hydroxylated α-cristobalite SiO₂(101) (single silanols, 4.9 OH/nm²), Y atom (bonded to 15 C, and to O of the surface) of intact adsorbed Y(MeCp)3, 0.61 nm⁻² coverage by r2SCAN ΔSCF on r2SCAN+rVV10 geometries (remark: not checked against measurements; less sure for a transition metal in a compound) => core-level Y 3d5/2 binding-energy shift (relative to Y bonded to 15 C in gaseous Y(MeCp)3) -0.33 eV, initial-state part of the Y 3d5/2 shift (relative to Y bonded to 15 C in gaseous Y(MeCp)3) 0.23 eV, final-state (screening) part of the Y 3d5/2 shift (relative to Y bonded to 15 C in gaseous Y(MeCp)3) -0.56 eV